DFT results

Compound  Symmetry  Method  Calculated band gap [eV]  lab value
cubic RhMn  #221  r2SCAN  0.00  -
CsV2Br6  P-31m  HSE06  1.14  -
PbGa2O4  Ama2  HSE06  4.84  -
trigonal Mo4W3Ta2  #164  r2SCAN  0.00  -
L-SbOF  Pnma  HSE06+D3  4.22  -
rhombohedral SnSb2Te4  #160  HSE06  0.00  -
triclinic W3AlO8  #2  r2SCAN+U  1.20  -
schafarzikite-type MgSb2O4  -  HSE06  3.41  -
rhombohedral WCaF6  #148  r2SCAN+U  2.26  -
cubic titanium dioxide  #227  HSE06  4.94  TiO2 (phase not stated): band gap 3.2 eV (pure)
Hg3CdSe4  Pmn21  HSE06  0.29  -
Rb2SiS3  C2/m  HSE06 with spin-orbit coupling  3.91  -
trigonal Ge2Sb2S5  #164  G0W0 with spin-orbit coupling  0.76  -
monoclinic Zn2SeO5  #15  HSE06  2.64  -
triclinic UK4O5  #2  HSE06  4.14  -
tetragonal VNb9O25  #82  G0W0 with spin-orbit coupling  3.64  -